According to HSE06, a complex of a nitrogen-for-oxygen substitution and a magnesium-for-aluminum substitution (N$_\text{O}$–Mg$_\text{Al}$) in alpha-Al$_2$O$_3$ [R-3c] (remark: Mg_Al–N_O(-2) is lower with its parts further apart) has a net spin magnetic moment m$_s$ at defect charge -2 of 0 Bohr magnetons.